Calculated properties

We ran a collision-limit estimate on PBE0-D3(BJ) on the gas-phase reaction SeMeEt → SeMe + Et (remark: not checked against measurements) and found that its log10(k∞,max/s⁻¹) at 200 °C is -8.7, its log10(k∞,max/s⁻¹) at 300 °C is -3.9 and its log10(k∞,max/s⁻¹) at 400 °C is -0.5.
When the gas-phase reaction BaCl2 → BaCl + Cl is calculated with a collision-limit estimate on PBE0-D3(BJ) (remark: not checked against measurements), the log10(k∞,max/s⁻¹) at 200 °C is -37.4, the log10(k∞,max/s⁻¹) at 300 °C is -28.1 and the log10(k∞,max/s⁻¹) at 400 °C is -21.6.
We ran a collision-limit estimate on ωB97M-V//PBE0-D3(BJ) on the gas-phase reaction Ti(OMe)3(OiPr) → Ti(OMe)3 + OiPr (remark: not checked against measurements; unsure, as CCSD(T) disagrees) and found that its log10(k∞,max/s⁻¹) at 200 °C is -21.2, its log10(k∞,max/s⁻¹) at 300 °C is -13.8 and its log10(k∞,max/s⁻¹) at 400 °C is -8.6.
When the gas-phase reaction [ZnCl(OH)]2 → 2 ZnCl(OH) is calculated with a collision-limit estimate on r2SCAN-D4//PBE0-D3(BJ) (remark: not checked against measurements), the log10(k∞,max/s⁻¹) at 200 °C is -0.3, the log10(k∞,max/s⁻¹) at 300 °C is 3.0 and the log10(k∞,max/s⁻¹) at 400 °C is 5.2.
We ran a collision-limit estimate on PBE0-D3(BJ) on the gas-phase reaction W(O)H4 → W(O)H3 + H (remark: not checked against measurements) and found that its log10(k∞,max/s⁻¹) at 200 °C is -11.8, its log10(k∞,max/s⁻¹) at 300 °C is -6.8 and its log10(k∞,max/s⁻¹) at 400 °C is -3.2.
When the gas-phase reaction La(NH2)3 → La(NH2)2 + NH2 is calculated with a collision-limit estimate on r2SCAN-D4//PBE0-D3(BJ) (remark: not checked against measurements), the log10(k∞,max/s⁻¹) at 200 °C is -22.7, the log10(k∞,max/s⁻¹) at 300 °C is -15.6 and the log10(k∞,max/s⁻¹) at 400 °C is -10.5.
We ran a collision-limit estimate on ωB97M-V//PBE0-D3(BJ) on the gas-phase reaction TaCl(OH)4 → Ta(OH)4 + Cl (remark: not checked against measurements) and found that its log10(k∞,max/s⁻¹) at 200 °C is -29.9, its log10(k∞,max/s⁻¹) at 300 °C is -21.6 and its log10(k∞,max/s⁻¹) at 400 °C is -15.7.
We ran a collision-limit estimate on ωB97M(2)//PBE0-D3(BJ) on the gas-phase reaction TaF5(PH3) → TaF5 + PH3 (remark: not checked against measurements) and found that its log10(k∞,max/s⁻¹) at 200 °C is 9.6, its log10(k∞,max/s⁻¹) at 300 °C is 10.8 and its log10(k∞,max/s⁻¹) at 400 °C is 11.5.
When the gas-phase reaction [GaCl2(SH)]2 → 2 GaCl2(SH) is calculated with a collision-limit estimate on ωB97M(2)//PBE0-D3(BJ) (remark: not checked against measurements), the log10(k∞,max/s⁻¹) at 200 °C is 6.6, the log10(k∞,max/s⁻¹) at 300 °C is 9.0 and the log10(k∞,max/s⁻¹) at 400 °C is 10.6.
When the gas-phase reaction SnMe2(OH)2 → SnMe(OH)2 + Me is calculated with a collision-limit estimate on ωB97M-V//PBE0-D3(BJ) (remark: not checked against measurements), the log10(k∞,max/s⁻¹) at 200 °C is -13.1, the log10(k∞,max/s⁻¹) at 300 °C is -7.6 and the log10(k∞,max/s⁻¹) at 400 °C is -3.8.
We ran a collision-limit estimate on CCSD(T)//PBE0-D3(BJ) on the gas-phase reaction PMe2I → PMe2 + I (remark: not checked against measurements) and found that its log10(k∞,max/s⁻¹) at 200 °C is -8.3, its log10(k∞,max/s⁻¹) at 300 °C is -4.0 and its log10(k∞,max/s⁻¹) at 400 °C is -1.0.
When the gas-phase reaction Cu(acnac)2 → Cu(acnac) + acnac (acnac: 4-methylamino-3-penten-2-onato) is calculated with a collision-limit estimate on ωB97M-V//PBE0-D3(BJ) (remark: not checked against measurements), the log10(k∞,max/s⁻¹) at 200 °C is -9.7, the log10(k∞,max/s⁻¹) at 300 °C is -4.4 and the log10(k∞,max/s⁻¹) at 400 °C is -0.6.